HSE06 on r2SCAN geometries gives interstitial Mo diffusion in WC (tungsten carbide) in P-6m2 (remark: not checked against measurements; a hybrid on so coarse a k-mesh is unreliable in a metal) a migration barrier (within the (001) plane) of 2.22 eV. r2SCAN predicts that F on O's site in amorphous In-Zn oxide (In:Zn = 2:1) (at an O site originally bonded to Zn at 1.87 Å, In at 2.04 Å, Zn at 2.05 Å) (remark: a learned potential made the glass; not checked against measurements; one site in one model) has a reaction energy of filling the O vacancy (negative if favourable) (from ½F2, charge 0 when empty and +1 when filled, Fermi level at the conduction band minimum) of -4.56 eV and a reaction energy of filling the O vacancy (negative if favourable) (from ½F2, charge +2 when empty and +1 when filled, Fermi level at the conduction band minimum) of -4.93 eV.